DFT results

ZrNbGe (I4/mmm)
functional: r²SCAN
average volume of zirconium atoms by Bader partitioning: 15.9 Å^3
average volume of niobium atoms by Bader partitioning: 16.7 Å^3
average volume of germanium atoms by Bader partitioning: 23.2 Å^3

LiAmSiO4 (P21/c)
functional: r²SCAN
average volume of lithium atoms by Bader partitioning: 3.3 Å^3
average volume of americium atoms by Bader partitioning: 18.1 Å^3
average volume of silicon atoms by Bader partitioning: 2.8 Å^3
average volume of oxygen atoms by Bader partitioning: 16.2 Å^3

Sc₃As (Pnma)
functional: r²SCAN
average volume of scandium atoms by Bader partitioning: 18.6 Å^3
average volume of arsenic atoms by Bader partitioning: 31.1 Å^3

CaMg2Ge (P4/nmm)
functional: r²SCAN
average volume of calcium atoms by Bader partitioning: 16.0 Å^3
average volume of magnesium atoms by Bader partitioning: 17.4 Å^3
average volume of germanium atoms by Bader partitioning: 46.2 Å^3